amorphous Si4O5N2, one H2O molecule, at one cell's lowest site, centred 2.3 Å from the nearest atom of the undisturbed glass, closest contact H to O 1.82 Å, at rest | r²SCAN+rVV10 (remark: a learned potential made the glass; for the intact gas, which may also react with the glass) | highest harmonic frequency of the guest (host atoms fixed): 3770 cm⁻¹ | harmonic vibrational frequency of the guest's 2nd highest mode with the glass atoms frozen: 3440 cm⁻¹ | harmonic vibrational frequency of the guest's 3rd highest mode with the glass atoms frozen: 1590 cm⁻¹ | 4th highest harmonic frequency of the guest (host atoms fixed): 830 cm⁻¹ | 5th highest harmonic frequency of the guest (host atoms fixed): 600 cm⁻¹ | 6th highest harmonic frequency of the guest (host atoms fixed): 390 cm⁻¹